According to PBE, the magnesium cadmium zinc selenide Mg3CdZn4Se8 (Pm, No. 6) has a formation energy of -0.89 eV/atom. At the LDA level, ZnSiO3 (Ibam, No. 72) (+1.5% strain applied along the [100] axis) shows a conduction-band effective mass of 0.52 m₀.